crystal & symmetry & case & functional & volume [Å³ per atom] \\
\hline
ordered Hg$_{0.2}$Zn$_{0.8}$S$_{0.2}$Se$_{0.8}$ & R3m & biaxially strained by +0.5% in the (10$\bar{1}$0) plane & HSE06 & 23.8 \\
Al$_{2}$AsBi$_{3}$In$_{2}$ & P3m1 & - & LC-ωPBE & 30.4 \\